DFT results

- NbMoN [P4/nmm], +1% (001) biaxial strain: r²SCAN near-Fermi-level density of states (DOS, window half-width ≈ 0.2 eV) 0.314 states/eV per atom, strain energy E_s 4.998 meV/atom, average in-plane stress (tensile positive) 6.444 GPa
- In₅B₂Sb₃As₄ [R3m]: PET-OMAD-S (machine-learned potential) elastic modulus C44 19.05 GPa, Poisson's ratio ν_H in the Hill approximation 0.342, Vickers hardness predicted by an empirical model 2.997 GPa, polycrystalline longitudinal sound velocity 3.796 km s⁻¹, transverse elastic wave velocity in the polycrystal 1.862 km s⁻¹, Debye temperature derived from elastic moduli 209.8 K